Compound, Symmetry, Method, Result
HfTcSb, I4/mmm, isotropic Eliashberg theory in PBEsol, superconducting Tc within the isotropic approximation to Eliashberg theory 0.2 K
BiSbSe2I2, P21/m, r²SCAN+rVV10, crystallographic density Dx 6.31 g/cm³; energy above the lowest-energy combination of other phases 2 meV/atom; cohesion energy 2.70 eV per atom